| formula | symmetry | case | theory | work function φ [eV] | experiment |
|---|---|---|---|---|---|
| CrSi2 | P6422 | (0001) surface, 8.4 Å film | DFT-PBEsol | 4.32 | CrSi2 (C40, P6222): work function 3.9 eV |